DFT results

non-crystalline HfO₂ with 6.7 surface OH groups per square nanometer, HfCl4 adsorbed on a full inhibitor layer of pyrrole (bound by pyrrole + OH* → C4H4N* + H2O; 3.3 per nm²), supercell area of 1.19 nm² / HSE06-D3(BJ)//r2SCAN+rVV10 (remark: not checked against measurements; one patch of a glass that a learned potential made) / adsorption energy for molecular (undissociated) adsorption, negative if favorable: -1.09 eV